DFT results

1. monoclinic CsAgYBr5 [C2/c]: r2SCAN+rVV10 mean Bader effective charge QB of Cs 0.86 e, mean Bader effective charge QB of Ag 0.51 e, mean Bader effective charge QB of Y 2.09 e, mean Bader effective charge QB of Br -0.69 e
2. rhombohedral K2Al(IO3)6 [R-3]: r²SCAN orbital-resolved DOS at EF for Al 3p (eV⁻¹ per Al atom) 0.009, orbital-resolved DOS at EF for I 5p (eV⁻¹ per I atom) 0.083, orbital-resolved DOS at EF for O 2p (eV⁻¹ per O atom) 0.34
3. tetragonal Fr3RbS2 [P-4m2]: r2SCAN+rVV10 nearest-neighbour Fr–S distance 3.48 angstrom, nearest-neighbour Rb–S distance 3.48 angstrom
4. cubic Tl2AgInF6 [Fm-3m]: r²SCAN V/N 17.6 Å³ per atom
5. tetragonal Ba2FeO3Br [P4/nmm]: r2SCAN+U+rVV10 number of 4p electrons per bromine atom in filled states 5.7, DOS-weighted average of E − E_VBM over occupied Br 4p states -1.80 eV
6. YIr2GaB [Cmcm]: r²SCAN EFG tensor eigenvalue Vzz for Y -1.54 ×10²¹ V/m², quadrupole asymmetry parameter for yttrium 0.88, EFG tensor eigenvalue Vzz for Ga 6.03 ×10²¹ V/m², quadrupole asymmetry parameter for gallium 0.42, abs(CQ) for Ga 24.9 MHz, highest ν_NQR(Ga) 12.8 MHz
7. monoclinic Tl2UBr4F2 [C2/m]: r2SCAN+U V/N 29.9 Å³ per atom
8. monoclinic AcON [C2/m]: r2SCAN shifted to the HSE06 gap static refractive index n(0) 2.39, high-frequency relative permittivity 5.72, refractive index at 589 nm 3.35, Δn (long-wavelength limit) 0.671, 589 nm birefringence 2.105, direct absorption onset at α = 1 μm⁻¹ 2.01 eV